formula & system & functional & nearest-neighbor Ru-Cu distance (shortest) [Å] & q_Bader(Ru solute) [e] & additional expansion perpendicular to the boundary plane vs. the clean boundary [Å] \\
\hline
Ru-decorated Σ5 (210)[001] symmetric tilt GB in face-centred cubic Cu & solute in place of Cu, solute density per area 3.5 nm⁻² & r2SCAN & 2.62 & -0.11 & 0.03 \\